monoclinic (P21/c) ZrO2 where La and Si occupy 12.5% and 6.25% of the cation sites and compensating vacancies occupy 3.12% of the O sites, fully relaxed Zr26La4Si2O62 supercell, one special quasi-random structure / HSE06 on r²SCAN+rVV10 geometries (remark: not checked against measurements; the polar phase is strongly distorted) / energy relative to the polar orthorhombic Pca2_1 phase -3.4 meV per formula unit
monoclinic HfO2 (P2_1/c), fluorine-hydrogen pair (F_O–H_i), O site type: 3 × Hf at mean 2.08 Å, spin polarization 1 μB at q = +1 and 0 μB at q = 0, metastable minimum used for q = 0 / DFT-HSE06 (remark: one charge is never the lowest (negative U)) / configuration coordinate displacement ΔQ for the +1/0 transition 2.17 amu^½ Å / maximum atomic displacement between charge states +1 and 0 0.12 angstrom